Computed values

Si: silicon with 1 B and 1 Sb added, and 4 Si removed, structure 0d8457 was studied in PBEsol, where its net change in energy since the start equals -1.46 eV.